Computed values

Sc4RuIn3 (P4/mmm)
functional: r2SCAN meta-GGA
product of resistivity and electron mean free path along the least favourable axis: 27.0 ×10⁻¹⁶ Ω m²